formula	case	theory	remark	result
decomposition of WOF$_4$* to WOF$_3$* + F* over silicon-terminated tetragonal WSi$_2$(112) with preadsorbed chlorine (6.4 atoms/nm²)	1.24 nm² cell	harmonic transition-state theory on rev-vdW-DF2	this method missed its lab check on clean surfaces' barriers; the layer has a lower arrangement that the search missed; the surface itself rearranges; may include a further rebuilding of the surface; may be too fast, as any rise to the separated fragments isn't counted	common logarithm of the reaction probability per surface collision from the gas phase at 300 °C, layer blocking not included -7.1
step HCOOH* → HCOO* + H* on hfac-precovered Rh(211) (1.7 hfac/nm²)	1.78 nm² cell, hfac: hexafluoroacetylacetonate	harmonic transition-state theory on r2SCAN+rVV10//rev-vdW-DF2	the same calculation in rev-vdW-DF2 missed its lab check on clean surfaces' barriers; the layer has a lower arrangement that the search missed; the search may have missed a lower arrangement of the layer; any barrier to entering the layer is left out; the slab's lower magnetic state isn't used	common logarithm of the reaction probability per surface collision from the gas phase at 300 °C, layer blocking not included 0.0
reaction Ru(MeCp)2* → Ru(cyclo[C(CH2)CHCHCHCH])(MeCp)* + H* on Ru(0001) precovered with 10.1 H per nm²	1.59 nm² cell	harmonic transition-state theory on optB88-vdW//rev-vdW-DF2	the same calculation in rev-vdW-DF2 missed its lab check on clean surfaces' barriers; the search may have missed a lower arrangement of the layer; any barrier to entering the layer is left out; may be too fast, as any rise to the separated fragments isn't counted	common logarithm of the reaction probability per surface collision from the gas phase at 300 °C, layer blocking not included -0.2
CH$_3$CH$_2$I(ads) → C$_2$H$_5$(ads) + I(ads) on MeCp-covered Ir(111) (1.9 MeCp/nm²)	1.61 nm² cell	harmonic transition-state theory on rev-vdW-DF2	this method missed its lab check on clean surfaces' barriers; any barrier to entering the layer is left out; further bonds break past the saddle	common logarithm of the reaction probability per surface collision from the gas phase at 300 °C, layer blocking not included 0.0
Pt(CH$_2$CHCH$_2$)$_2$* → Pt(CH$_2$CHCH$_2$)(CH$_2$CHCH)* + H* step on PtSi(011) with Si termination, axes b < a < c, and 17.7 Pt per nm² preadsorbed	1.58 nm² cell	harmonic transition-state theory on rev-vdW-DF2	this method missed its lab check on clean surfaces' barriers; DFT didn't follow the whole path; may be too fast, as any rise to the separated fragments isn't counted	log10 of the probability of reaction per surface impingement from the gas at 300 °C 0.0
the reaction Ni(CH2CHCH2)(Cp)* → Ni(CH2CHCH2)* + (Cp)* on Ni-terminated δ-Ni2Si(100) (axes b < a < c) precovered with 5.7 CH3 per nm²	1.05 nm² cell	harmonic transition-state theory on RPBE//rev-vdW-DF2	the layer rearranges into a higher form than its reference, and a lower one may exist; any barrier to entering the layer is left out; no saddle, and the path may rise further; may be too fast, as any rise to the separated fragments isn't counted	common logarithm of the reaction probability per surface collision from the gas phase at 300 °C, layer blocking not included -21.3
surface reaction MoO$_2$F$_2$_ads → MoO$_2$F_ads + F_ads on Mo(110) with 10.7 × 10¹⁴ cm⁻² of preadsorbed O	1.12 nm² cell	harmonic transition-state theory on rev-vdW-DF2	this method missed its lab check on clean surfaces' barriers; the layer has a lower arrangement that the search missed; the layer rearranges into a higher form than its reference, and a lower one may exist	common logarithm of the reaction probability per surface collision from the gas phase at 300 °C, layer blocking not included 0.0
reaction Co(iPr-amd)2* → Co(iPr-amd)* + iPr-amd* on Co/Si-terminated CoSi(100) precovered with 5.1 Cl per nm²	1.56 nm² cell, iPr-amd: N,N'-diisopropylacetamidinate	harmonic transition-state theory on optB88-vdW//rev-vdW-DF2	the same calculation in rev-vdW-DF2 missed its lab check on clean surfaces' barriers; the surface itself rearranges; the layer rearranges into a higher form than its reference, and a lower one may exist; a lower path may have been missed; no saddle was found on the path; may be too fast, as any rise to the separated fragments isn't counted	common logarithm of the reaction probability per surface collision from the gas phase at 300 °C, layer blocking not included -6.5
dissociation of adsorbed SiH$_3$N(CH$_3$)$_2$ into SiH$_2$N(CH$_3$)$_2$* and H* on Si-terminated MoSi$_2$(112) (tetragonal phase) bearing 8.1 CO per nm²	1.24 nm² cell	harmonic transition-state theory on RPBE//rev-vdW-DF2	the layer has a lower arrangement that the search missed; the surface itself rearranges; counts from the reactant's rearranged layer; the top may be too high, as its layer is in a higher form than the reactant's; may include a further rebuilding of the surface; only an estimate, as no saddle converged; may be too fast, as any rise to the separated fragments isn't counted	common logarithm of the reaction probability per surface collision from the gas phase at 300 °C, layer blocking not included -15.5
AlCl3* → AlCl2* + Cl* over Al-terminated RuAl(100) in the presence of 11.2 CO per nm²	1.07 nm² cell	harmonic transition-state theory on rev-vdW-DF2	this method missed its lab check on clean surfaces' barriers; the saddle has no imaginary mode on a rigid slab; the layer rearranges into a higher form than its reference, and a lower one may exist; may be too fast, as any rise to the separated fragments isn't counted	common logarithm of the reaction probability per surface collision from the gas phase at 300 °C, layer blocking not included -16.9
reaction Al(CH3)2Cl* → Al(CH3)Cl* + CH3* on Al/Ni-terminated NiAl(110) precovered with 3.0 (EtCp) per nm²	1.64 nm² cell	harmonic transition-state theory on optB88-vdW//rev-vdW-DF2	the same calculation in rev-vdW-DF2 missed its lab check on clean surfaces' barriers; may be too fast, as any rise to the separated fragments isn't counted	common logarithm of the reaction probability per surface collision from the gas phase at 300 °C, layer blocking not included -11.3
the reaction Si3H8* → SiH3SiH2* + SiH3* on Si-terminated CoSi2(111) precovered with 3.4 (EtCp) per nm²	1.49 nm² cell	harmonic transition-state theory on RPBE//rev-vdW-DF2	the layer has a lower arrangement that the search missed; only an estimate, as no saddle converged	common logarithm of the reaction probability per surface collision from the gas phase at 300 °C, layer blocking not included -34.8
HI* decomposition into H* and I* on the Si-terminated (10-12) surface of NbSi$_2$ precovered with 7.8 F atoms per nm²	1.53 nm² cell	harmonic transition-state theory on optB88-vdW//rev-vdW-DF2	the same calculation in rev-vdW-DF2 missed its lab check on clean surfaces' barriers; the layer has a lower arrangement that the search missed; the barrier may be too high, as the path starts above the reactants' lowest state; the surface itself rearranges; counts from the reactant's rearranged layer; the top may be too high, as its layer is in a higher form than the reactant's; any barrier to entering the layer is left out	common logarithm of the reaction probability per surface collision from the gas phase at 300 °C, layer blocking not included -4.5
the reaction SiCl4* → SiCl3* + Cl* on Si-terminated Mo3Si(110) precovered with 11.8 N per nm²	1.35 nm² cell	harmonic transition-state theory on RPBE//rev-vdW-DF2	the layer has a lower arrangement that the search missed; the surface itself rearranges; counts from the reactant's rearranged layer; may include a further rebuilding of the surface	common logarithm of the reaction probability per surface collision from the gas phase at 300 °C, layer blocking not included -12.6
SiH$_3$Cl* → SiH$_3$* + Cl* on a RuSi(110) slab (CsCl type, Ru/Si-terminated) with a preadsorbed F coverage of 12.3 nm⁻²	0.97 nm² cell	harmonic transition-state theory on r2SCAN+rVV10//rev-vdW-DF2	the same calculation in rev-vdW-DF2 missed its lab check on clean surfaces' barriers; the layer has a lower arrangement that the search missed; the barrier may be far too high, as the path may not begin at the reactant's lowest pose; the surface itself rearranges; counts from the reactant's rearranged layer; the top may be too high, as its layer is in a higher form than the reactant's; may include a further rebuilding of the surface; only an estimate, as no saddle converged	common logarithm of the reaction probability per surface collision from the gas phase at 300 °C, layer blocking not included -13.7
SiH$_2$Cl$_2$* dissociation to SiHCl$_2$* + H* on the (10-12) face of Si-terminated TaSi$_2$ carrying 3.9 N(CH$_3$)$_2$ per nm²	1.53 nm² cell	harmonic transition-state theory on RPBE//rev-vdW-DF2	the layer rearranges into a higher form than its reference, and a lower one may exist; getting through the layer probably has a higher barrier	common logarithm of the reaction probability per surface collision from the gas phase at 300 °C, layer blocking not included -15.2
reaction Cu(iPr-amd)* → Cu(CH3CH(CH2)NC(CH3)NCH(CH3)CH3)* + H* on Al-terminated θ-CuAl2(001) precovered with 21.9 Cu per nm²	1.83 nm² cell, iPr-amd: N,N'-diisopropylacetamidinate	harmonic transition-state theory on RPBE//rev-vdW-DF2	the surface itself rearranges; counts from the reactant's rearranged layer; the top may be too high, as its layer is in a higher form than the reactant's; the layer is metastable; may be too fast, as any rise to the separated fragments isn't counted	log10 of the probability of reaction per surface impingement from the gas at 300 °C -0.1
Co(CO)$_3$(NO)* → Co(CO)$_3$* + NO* step on a mixed Al/Co-terminated CoAl(110) slab carrying 3.3 co-adsorbed C$_2$H$_5$ per nm²	0.91 nm² cell	harmonic transition-state theory on r2SCAN+rVV10//rev-vdW-DF2	the same calculation in rev-vdW-DF2 missed its lab check on clean surfaces' barriers; the barrier may be too high, as the path starts above the reactants' lowest state; the energy of spin polarization is rev-vdW-DF2's; the program warned about an electronic state; the slab's lower magnetic state isn't used; may be too fast, as any rise to the separated fragments isn't counted	common logarithm of the reaction probability per surface collision from the gas phase at 300 °C, layer blocking not included 0.0
fragmentation of adsorbed Ni(PF$_3$)$_4$ into Ni(PF$_3$)$_3$ and PF$_3$ adspecies on Al-terminated Ni$_2$Al$_3$(10-11)	-	harmonic transition-state theory on RPBE//rev-vdW-DF2	only an estimate, as no saddle converged	log10 of the probability of reaction per surface impingement from the gas at 300 °C -18.5
Ti(CH$_3$)Cl$_3$* → TiCl$_3$* + CH$_3$* on C-precovered, Al-terminated Al$_3$Ti(110) (10.7 C/nm²)	1.4 nm² cell	harmonic transition-state theory on r2SCAN+rVV10//rev-vdW-DF2	the same calculation in rev-vdW-DF2 missed its lab check on clean surfaces' barriers; the layer has a lower arrangement that the search missed; the surface itself rearranges; counts from the reactant's rearranged layer; the top may be too high, as its layer is in a higher form than the reactant's; may include a further rebuilding of the surface; any barrier to entering the layer is left out	common logarithm of the reaction probability per surface collision from the gas phase at 300 °C, layer blocking not included 0.0
reaction AlH3(N(CH3)3)* → AlH3* + N(CH3)3* on Al-terminated Al3Ta(110) precovered with 7.2 Cl per nm²	1.4 nm² cell	harmonic transition-state theory on optB88-vdW//rev-vdW-DF2	the same calculation in rev-vdW-DF2 missed its lab check on clean surfaces' barriers; the layer has a lower arrangement that the search missed; the surface itself rearranges; may include a further rebuilding of the surface; may be too fast, as any rise to the separated fragments isn't counted; further bonds break past the saddle	common logarithm of the reaction probability per surface collision from the gas phase at 300 °C, layer blocking not included -1.4
reaction Al(C2H5)3* → Al(C2H5)2* + C2H5* on Al-terminated γ-TiAl(110) precovered with 8.8 CH3 per nm²	1.37 nm² cell	harmonic transition-state theory on RPBE//rev-vdW-DF2	the layer has a lower arrangement that the search missed; the surface itself rearranges; the search may have missed a lower arrangement of the layer; may include a further rebuilding of the surface; the layer is metastable; may be too fast, as any rise to the separated fragments isn't counted	common logarithm of the reaction probability per surface collision from the gas phase at 300 °C, layer blocking not included -40.3
reaction Ti(C6H6)2* → Ti(C6H6)* + C6H6* on Si-terminated C54-TiSi2(111) precovered with 1.7 C6H6 per nm²	1.82 nm² cell	harmonic transition-state theory on rev-vdW-DF2	this method missed its lab check on clean surfaces' barriers; the path may rise further; any barrier to entering the layer is left out; only an estimate, as no saddle converged; may be too fast, as any rise to the separated fragments isn't counted	common logarithm of the reaction probability per surface collision from the gas phase at 300 °C, layer blocking not included -1.5